First-principles data

When cubic Li3Zn [#225] is calculated with DFT (PBEsol) (remark: without LO-TO splitting), the highest Γ-point phonon frequency is 380 cm⁻¹.
We ran SevenNet-0 (machine-learned potential) on Ca2CoVO6 [P4/mmm] and found that its c44 is 60.59 GPa.
When wurtzite cadmium selenide [#186] (+3% uniaxial deformation along [0001]) is calculated with DFT (PBEsol), the unit-cell parameter a is 4.268 Å, the lattice constant c is 7.241 Å, the density is 5.564 g/cm^3, the ⟨dNN⟩ is 2.643 Å, the smallest first-neighbour distance of selenium is 2.643 Å and the longest Se–neighbour distance in the first coordination sphere is 2.664 Å. In experiments on unstrained CdSe (P63mc), a = 6.05 Å. In experiments on unstrained CdSe (hexagonal 6mm, P63mc), the density is 5684 kg/m³.
When monoclinic CdHgZn3Te5 [#8] (+3% uniaxial deformation along [001]) is calculated with PBE+D4, the conduction-band effective mass is 0.04 m_e.